DFT results

isolated neutral Sc–As atom pair, lowest electronic state found, positive when As carries the partial positive charge / scalar-relativistic r²SCAN / dipole moment (1.2 Å apart): -1.31 D / dipole moment (1.3 Å apart): -1.60 D / dipole moment (1.4 Å apart): -0.33 D / dipole moment (1.5 Å apart): -1.40 D / dipole moment (1.6 Å apart): -2.21 D / dipole moment (1.8 Å apart): -4.43 D
amorphous In-Ga-Zn oxide (In:Ga:Zn = 10:1:1), In atom (bonded to 6 O; 2.64 Å from the defect) at interstitial H (charge +1; as a hydroxyl; nearest metals Ga at 2.4 Å, In at 2.6 Å, In at 2.9 Å, In at 3.1 Å and In at 3.3 Å) / HSE06 on r²SCAN geometries (remark: such values missed their lab check, which had only other elements; a learned potential made the glass; includes a lasting rearrangement of the glass) / quadrupole coupling C_Q of ¹¹⁵In: -261 MHz
rutile cell of 8 TiO2 formula units with substitution of 2 Ta for Ti and 2 N for O, most stable of the configurations considered, sp. gr. P1, a ≤ b (ideal rutile axes), single domain at 0 K, cell fixed at its stress-free shape and volume / DFT-LDA (remark: the same calculation in r2SCAN+rVV10 missed its lab check; undoped rutile TiO2 comes out much too soft) / mean static permittivity: 137 / static permittivity along a: 135 / static permittivity along b: 140 / static permittivity along c: 136
monoclinic hafnium(IV) oxide [P2_1/c], Fe atom occupying a Hf lattice site, isotropic average, -1 charge state, 5 unpaired spins, electron-phonon scattering not included / HSE06 (partly with r²SCAN force constants) + T-matrix and Boltzmann transport (remark: the same calculation in r2SCAN missed its lab check on dopants that give free carriers; the defect's scattering is probably a little low; leaves out scattering by the defect's spin or reorientation; the host's anharmonic force constants fit less well than usual) / lattice thermal conductivity at 300 K (1e17 defects/cm³): 13.1 W/(m K) / lattice thermal conductivity at 300 K (1e18 defects/cm³): 13.0 W/(m K) / lattice thermal conductivity at 300 K (1e19 defects/cm³): 12.9 W/(m K) / lattice thermal conductivity at 300 K (1e20 defects/cm³): 11.4 W/(m K) / lattice thermal conductivity at 300 K (1e21 defects/cm³): 6.88 W/(m K)
a-InGaZnO4 containing one V_O, O site with 2 In + 1 Ga neighbours, averaged over 4 sites, EF = CBM, ½O2 reference / HSE (remark: a learned potential made the glass; not checked against measurements) / formation energy (charge +2): 3.52 eV
AlAu [P2_1/m], disorder due to antisite defects, chemical long-range order 0.00 on a scale from 0 for random to 1 for ordered / r²SCAN on PBEsol geometries (remark: the perfect host distorts too; the lattice partly rebuilt itself on relaxing; a cell changed shape, which a film might not allow; not fully relaxed) / rough share of the projected density of states at the Fermi level (on Al): 26 % / rough share of the projected density of states at the Fermi level (on Au): 74 %
amorphous Si3N4 with 4.3 NH2 and 4.3 NH per 100 Å² of surface, reaction RuO4 → RuO4* (in which the surface's Si-N bond parts) at a full inhibitor layer of butylamine (bound by BuNH2 → C4H11N*; 1.7 per nm²), less one molecule per cell,, simulation cell cross-section 1.16 nm² / optB88-vdW//r²SCAN+rVV10 (remark: not checked against measurements; its edge-sharing tetrahedra may be unusually reactive; one patch of a glass that a learned potential made; other bonds change too; the slab has a lower form) / reaction energy (from the separated reactants to the adsorbed products): -0.44 eV
clean Cu(111), Ge atom (bonded to 4 F, and to Cu of the surface) of intact adsorbed GeF4, θ = 1.14 nm⁻² / r²SCAN on r²SCAN+rVV10 geometries (remark: at best metastable, as a reacted form is lower) / Bader charge of Ge (ground state): 1.83 e / Bader charge of Ge (with the core hole, counting its charge): 1.99 e / adsorbate's gain of Bader electrons with the core hole (which overstates the charge transfer): 0.73
gas-phase HfI4 + CH3 → HfI3 + CH3I abstraction transition state, doublet pathway / ωB97X-D3(BJ) / Hf-I distance (breaking bond): 2.66 Å / Hf-I Mayer bond order (breaking bond): 1.13 / C-I distance (forming bond): 2.31 Å / C-I Mayer bond order (forming bond): 0.70
the gas-phase dissociative electron attachment e⁻ + C2H5I → CH3CHI⁻ + H, parent molecule: iodoethane / ωB97M-V//ωB97X-D3(BJ) (remark: not checked against measurements) / thermochemical threshold energy at 0 K: 3.25 eV
the reaction BI3* → BI2* + I* on Mo(110) precovered with 23.2 B per nm², 1.12 nm² cell / harmonic transition-state theory on optB88-vdW//rev-vdW-DF2 (remark: the same calculation in rev-vdW-DF2 missed its lab check on clean surfaces' barriers) / log10 of the backward rate constant in s⁻¹ (300 °C, per site at unit coverages): 6.3 / log10 of the reaction probability per collision from the gas (300 °C): 0.0
porous organosilicate glass (SiCOH) with two methyl groups to three Si (modelled as Si27C18O45H54), reaction Si-CH3 + HF → Si-F + CH4 of one molecule with one Si-CH3 bond, at one 1.84 Å bond picked as typical, with the attacked Si bonded to 3 O and 1 C, and the leaving C to 3 H and 1 Si at angles of 111°, 111° and 111° to the bond / rev-vdW-DF2 on r²SCAN+rVV10 geometries (remark: barely checked against measurements; the glass is a bond-switching model; probably about 0.2 eV too low, to judge by coupled cluster on molecules) / transition-state energy (relative to the free gas and the empty glass): 1.49 eV / activation barrier (from the molecule's lowest state beside the bond): 1.67 eV